Computed values

the aqueous cleavage of the Ge-Ge bond of GeH(GeH3)(SiH3)-GeH3 (a cluster model of SiGe) by HF2⁻, 3 further explicit waters, etchant at 1 mol/L, direct path with no adduct; LC-ωPBE-D3(BJ)/SMD//B3LYP-D4 (remark: this method missed its lab check); complexation free energy at 25 °C (reactant complex minus separated reactants): 30.0 kJ mol⁻¹; Gibbs energy of the transition state relative to the separated reactants (Ge-F forms, Ge-Ge breaks and H transfer, 25 °C): 166.7 kJ/mol; relative Gibbs energy of the post-reaction complex (25 °C, separated reactants as zero): 51.8 kJ mol⁻¹
gaseous CoCl2(PH3)⁻, triplet, anion of: dichloro(phosphine)cobalt; ωB97X-D3(BJ); Co–Cl distance (center to ligand): 2.259 angstrom; R_Co–P: 2.201 angstrom; ∠Cl–Co–Cl: 144 °; smallest ∠(Cl–Co–P): 106 °; maximum Cl–Co–P valence angle: 110 °